{"formula": "InAlGaP3", "sg": "Cc", "xc": "LDA", "remark": "doubtful: it includes the strain energy of another functional's geometry", "mixing energy relative to InAl2P3 and InGa2P3 in the Cc structure [meV/atom]": 2.250}